DFT results

* monoclinic Cd₂CuTeO₆ [No. 12]: DFT-r2SCAN E_above_hull 26 meV/atom, crystal binding energy relative to isolated atoms 3.68 eV/atom, calculated density 7.07 g/cm3, spin-orbit-corrected formation energy per atom -1.135 eV/atom
* tetragonal Co₂GdB₂C [No. 139]: DFT-r2SCAN minimum B–C interatomic distance 1.50 Å, minimum Co–B interatomic distance 2.09 Å, minimum Gd–C interatomic distance 2.50 Å
* La2Rh4Ga3Ge [P-4m2]: DFT-r2SCAN Vzz(La) -1.02 ×10²¹ V/m², asymmetry parameter η of the La EFG tensor 0.53, size of the La NMR quadrupolar coupling CQ 5.06 MHz, highest La NQR frequency 1.05 MHz, Vzz(Ge) -3.30 ×10²¹ V/m², asymmetry parameter η of the Ge EFG tensor 0.00
* hexagonal intermetallic Sc₆CoIn₂ [No. 189]: DFT-r2SCAN saturation magnetization 0.17 T, spin polarisation P(EF) 79 %